Crystal, Symmetry, System, Functional, Result
monoclinic ordered Hf₀.₅Ti₀.₅IrSi₂, "Pm, No. 6", -1% isotropic strain within the (001) plane, DFT (PBEsol), a-axis length 4.640 Å; b-axis length 3.826 Å; cell parameter along the c axis 6.483 Å; density ρ 10.43 g/cm³; nearest-neighbor distance averaged over all atoms 2.404 Å; minimum distance from Si to its nearest neighbors 2.374 Å
Cu2GaBSi2, P-6m2, -, DFT (PBEsol), a-axis length 3.813 Å; cell parameter along the c axis 6.457 Å; density ρ 5.388 g/cm³; nearest-neighbor distance averaged over all atoms 2.320 Å